First-principles data

HSE06 gives interstitial Ti in monoclinic HfO2 [P2_1/c] (spin magnetic moments of 1 and 0 μB in charge states +3 and +2, respectively) (remark: the spin is unsure; the host also self-traps holes; such barriers missed their lab check, and real ones can be far lower) a classical capture barrier from the configuration-coordinate curves (hole capture at charge +2) of 1.94 eV and a Marcus capture barrier (hole capture at charge +2) of 1.33 eV.